Computed values

Li2Al (Cmcm, No. 63) by PBEsol with the coupling to phonons -> electronic heat capacity coefficient γel 2.47 mJ/(mol K²)
LaPtGa3 (I4mm) by PBEsol with the coupling to phonons -> electronic heat capacity coefficient γel 7.94 mJ/(mol K²)
LuPb3 (Pm-3m, No. 221) by PBEsol with the coupling to phonons -> electronic heat capacity coefficient γel 11.68 mJ/(mol K²)
Th2Pb (I4/mcm, No. 140) by PBEsol with the coupling to phonons -> electronic heat capacity coefficient γel 7.85 mJ/(mol K²)